First-principles data

At the PBE0-D3(BJ) on r²SCAN+rVV10 geometries level, the reaction Zn-O + HF → Zn-F + H-O of one molecule with one Zn-O bond in ZnSnO₃ in the amorphous state (at one representative 2.09 Å Zn–O bond, attacked Zn coordinated by 5 O, leaving O by 2 Sn and 1 Zn at 97° and 122° to that bond) (remark: the same calculation in r2SCAN+rVV10 missed its lab check on reaction energies; a learned potential made the glass; other bonds change too; the search is unsure in glasses with a metal; the molecule falls apart with no barrier; the attacked bond doesn't fully break; includes a lasting rearrangement of the glass) shows an overall reaction energy from the free gas molecule and guest-free glass to the product (negative if downhill) of 0.40 eV.
According to rev-vdW-DF2//r²SCAN+rVV10, the reaction W(CO)5* → W(CO)4* + CO* (further dissociation; following W(CO)6 → W(CO)5* + CO*; the grafted W is bonded to four W of the surface) on pristine W(110) surface (A = 1.13 nm² per surface cell) (remark: not checked against measurements) has a ΔrE of 0.23 eV and a ΔE_rxn, product at the best site found of -0.23 eV.
At the RPBE//rev-vdW-DF2 level, the reaction Ni(CH2CHCH)* → Ni* + CH2CHCH* on Al/Ni-terminated NiAl(110) precovered with 6.4 Al(CH3) per nm² (0.94 nm² cell) (remark: this method puts whole depositions too far uphill; the layer rearranges into a higher form than its reference, and a lower one may exist; an adsorbed state may be short-lived) shows a reaction energy for separately adsorbed reactants and products of 0.08 eV.
According to r²SCAN+rVV10, the reaction Ti-O + NH3 → Ti-NH2 + H-O of one molecule with one Ti-O bond in SrTiO₃ in the amorphous state (lowest of all such bonds tested) (remark: this method missed its lab check on reaction energies; a learned potential made the glass; the search is unsure in glasses with a metal; the attacked bond doesn't fully break) has an overall reaction energy from the free gas molecule and guest-free glass to the product (negative if downhill) of -0.09 eV.
According to RPBE//r²SCAN+rVV10, the etch step (*N)SiF3 + HCl(g) → *NH + SiClF3(g) (HCl breaking the last Si-N back bond; once the site has reacted with 2 HF) on NH₂/NH-terminated a-Si₃N₄ (4.3 NH₂ nm⁻², 4.3 NH nm⁻²) (four-coordinate Si site, Si-F = 1.57/1.58/1.59 Å and Si-N = 1.68 Å in the initial state, 1.68 Å bond dissociates, 1.16 nm² periodic cell) (remark: not checked against measurements; one patch of a glass that a learned potential made; one site of one small amorphous model; the reference surface relaxed to a lower form; the surface is metastable, as it has a lower form) has a ΔEr for the most favorable site identified (isolated reactants → isolated products) of -0.92 eV.
At the r²SCAN+rVV10//rev-vdW-DF2 level, the dissociation of adsorbed CH₃CH₂I into adsorbed CH₂CH₂I and H on PF₃-precovered Mo(110) (3.6 PF₃ per nm²) (in-plane cell area 1.12 nm²) (remark: not checked against measurements) shows a reaction energy for separately adsorbed reactants and products of -0.64 eV.
At the r²SCAN on r²SCAN+rVV10 geometries level, the reaction Si-O + H2 → Si-H + H-O of one molecule with one Si-O bond in amorphous SiO2 of low density (at one 1.63 Å bond picked for a low transition state, with the attacked Si bonded to 4 O, and the leaving O to 2 Si at an angle of 125° to the bond) (remark: the same calculation in r2SCAN+rVV10 missed its lab check on reaction energies; the glass is a bond-switching model) shows an overall reaction energy from the free gas molecule and guest-free glass to the product (negative if downhill) of 0.97 eV.
According to rev-vdW-DF2//r²SCAN+rVV10, the reaction SbH2* → SbH* + H* (decomposition of an adsorbed fragment; the group's H moves to a surface Ge atom that is two bonds from its site, and its Sb atom bonds to a surface Ge atom that is two bonds from its site) at the two atoms of one dimer (Ge-SbH2 and Ge-H) on otherwise clean Ge(001)-2×1 (2.56 nm² cell) (remark: not checked against measurements) has a ΔrE of -0.29 eV and a ΔE_rxn, product at the best site found of -0.55 eV.
According to rev-vdW-DF2 on r²SCAN+rVV10 geometries, the reaction Al-O + NH3 → Al-NH2 + H-O of one molecule with one Al-O bond in amorphous LaAlO3 (lowest found in a search over such bonds) (remark: the same calculation in r2SCAN+rVV10 missed its lab check on reaction energies; a learned potential made the glass; the search is unsure in glasses with a metal) has an overall reaction energy from the free gas molecule and guest-free glass to the product (negative if downhill) of 0.15 eV.
At the RPBE//rev-vdW-DF2 level, splitting of CH₂CN* into CH₂* + CN* on the mixed hafnium/nitrogen-terminated HfN(100) surface (remark: not checked against measurements) shows a reaction energy for separately adsorbed reactants and products of 0.73 eV.
At the RPBE//r²SCAN+rVV10 level, the reaction Cu(acac)2 → Cu(acac)* + acac* (dissociative adsorption) on bare Cu(111) (0.88 nm² cell) (remark: not checked against measurements) shows an energy of reaction, from isolated reactants to product of 1.19 eV.
According to r²SCAN on r²SCAN+rVV10 geometries, the reaction Si-CH3 + CH3OH → Si-OCH3 + CH4 of one molecule with one Si-CH3 bond in Si₂₇C₁₈O₄₅H₅₄ model of porous organosilicate glass (SiCOH) with two methyls for every three silicon atoms (site selected as typical, Si–C distance 1.84 Å, first shell of 3 O and 1 C for the attacked Si, 3 H and 1 Si for the leaving C, Si–C–neighbor angles 111°, 111°, 111°) (remark: the same calculation in r2SCAN+rVV10 missed its lab check on reaction energies; the glass is a bond-switching model) has an E_products − E_reactants (free molecule and empty glass as reactants, byproduct removed to the gas phase) of -1.17 eV.